Computed values

formula; space group; case; theory; midgap formation energy [eV]
Y4Hf3O12; P-1, triclinic; O self-interstitial, optimal growth conditions for forming the defect; r2SCAN with HSE06 band edges; -0.48